Computed values

## tetragonal NdCrAsO (space group No. 129)
r²SCAN results
unscreened intraband plasma energy: 2.49 eV
minimum unscreened ħω_p over polarizations: 0.54 eV
lowest bulk plasmon energy: 14.93 eV
opaque-surface solar absorptance α_sol: 66 %
fraction of daylight transmitted by a 10-nm-thick film: 64 %
hyperbolic window width: 0.29 eV

## tetragonal lanthanum platinum borocarbide (space group No. 139)
r²SCAN results
imaginary part of the dielectric constant due to interband transitions at 0.5 eV: 15
imaginary part of the dielectric constant due to interband transitions at 0.75 eV: 10
imaginary part of the dielectric constant due to interband transitions at 1 eV: 12
imaginary part of the dielectric constant due to interband transitions at 1.25 eV: 13
imaginary part of the dielectric constant due to interband transitions at 1.5 eV: 14
imaginary part of the dielectric constant due to interband transitions at 2 eV: 13

## orthorhombic Cu2SnSe2S (space group No. 36)
r²SCAN results
R(450 nm): 27 %
R(550 nm): 28 %
R(633 nm): 35 %
R(650 nm): 36 %

## CsNaOsO4 (space group I-4)
r²SCAN results
me*: 6.90 m_e

## tetragonal Ni5AlP (space group No. 123)
r²SCAN results
imaginary part of the dielectric constant due to interband transitions at 0.5 eV: 21
imaginary part of the dielectric constant due to interband transitions at 0.75 eV: 41
imaginary part of the dielectric constant due to interband transitions at 1 eV: 70
imaginary part of the dielectric constant due to interband transitions at 1.25 eV: 56
imaginary part of the dielectric constant due to interband transitions at 1.5 eV: 44
imaginary part of the dielectric constant due to interband transitions at 2 eV: 20

## orthorhombic WRuAl (space group No. 63)
r²SCAN results
elastic constant C11: 429 GPa
elastic constant C12: 149 GPa
elastic constant C13: 179 GPa
elastic constant C22: 419 GPa
elastic constant C23: 132 GPa
elastic constant C33: 451 GPa

## cubic Ca6ThTe8 (space group No. 225)
r2SCAN shifted to the HSE06 gap + SOC results
absorption coefficient at 589 nm from direct transitions: 0.25 per μm
η_max of an ideal 0.5 μm thick solar cell (direct transitions only): 12.8 %

## rhombohedral Sr2Rh3Ga (space group No. 166)
r²SCAN results
hyperbolic window width: 0.00 eV
average interband ε₂ between 800 and 2500 nm: 35

## Ca2Ag4Ga3Sn (space group P-4m2)
r²SCAN results
optical dielectric constant (real part, 633 nm): -14
imaginary part of the dielectric constant at a wavelength of 633 nm: 12

## orthorhombic Zr4RhAg (space group No. 65)
r²SCAN results
hyperbolic window width: 0.00 eV
average interband ε₂ between 800 and 2500 nm: 48

## trigonal LaCu2P2 (space group No. 164)
r²SCAN results
modulus of the copper nuclear quadrupole coupling e²Qq/h: 6.42 MHz
highest NQR transition frequency for Cu: 3.21 MHz
phosphorus electric field gradient (Vzz): -1.22 ×10²¹ V/m²
P-site field-gradient asymmetry parameter: 0.00

## monoclinic Ca3InGa3 (space group No. 12)
r²SCAN results
absorption cross section per unit volume of a small sphere in water from 400 to 700 nm: 17 μm²/μm³
absorption cross section per unit volume of a small sphere in water from 700 to 1350 nm: 5.5 μm²/μm³